First-principles data

Task: estimate the ωB97X-D3(BJ) result for gaseous Mo(vtms)(CO)4 (name: tetracarbonyl(vinyltrimethylsilane)molybdenum) (remark: a structure keeps a stray imaginary mode).
Answer: Hirshfeld charge on Mo 0.26 e, Hirshfeld charge on the vinyltrimethylsilane ligand 0.07 e, min. signed Hirshfeld charge on one CO ligand -0.14 e and Hirshfeld charge of the most positive CO ligand -0.05 e